Computed values

A surface Hf atom (bonded to 6 O, and to Cl of the adsorbate; 1.4 Å below the adsorbate-free surface's top heavy atom) beside intact adsorbed TaCl5 on amorphous HfO₂ with 6.7 OH groups/nm² (surface coverage 0.84 nm⁻²) was studied in PBEsol ΔSCF on r2SCAN+rVV10 geometries (remark: its lab check passed, but had no case like this; one small patch, and a learned potential made the glass; its calibration, in a metal, may not carry over; a bond of the surface opens; less sure for a transition metal in a compound), where its BE(Hf 4f7/2) relative to E_vac of the surface prior to adsorption (single-line experimental calibration) equals 20.85 eV. A Hf atom (in Cl3Hf; bonded to 3 Cl, and to 2 O of the surface) of the adsorbed product of the step O-H* + HfCl4 → O-HfCl3* + HCl on alpha-quartz SiO₂(0001) bearing 9.7 geminal silanol groups per square nanometer (surface coverage 0.70 nm⁻²) was studied in PBEsol ΔSCF on r2SCAN+rVV10 geometries (remark: its lab check passed, but had no case like this; its calibration, in a metal, may not carry over; the product may have lower forms; less sure for a transition metal in a compound), where its BE(Hf 4f7/2) relative to E_vac of the surface prior to adsorption (single-line experimental calibration) equals 22.70 eV.